DFT results

| Compound | System | Theory | Remark | NQCC C_Q for ¹⁷O [MHz] |
|---|---|---|---|---|
| amorphous indium gallium zinc oxide with an atomic ratio of In:Ga:Zn = 2:1:1 | O atom (bonded to 3 In and 1 Zn; 2.75 Å from the defect) at an O vacancy holding one H (charge -1; as H on metal; the missing O was bonded to 2 In and 2 Zn; nearest metals Zn at 1.5 Å, In at 2.1 Å, In at 2.2 Å, Zn at 2.4 Å and In at 3.4 Å) | LAK on r2SCAN geometries | such values missed their lab check; a learned potential made the glass; it may ionize in a larger cell; metals trap two of the electrons, and in HSE06 such forms are almost never as stable as charge +1 | 1.29 |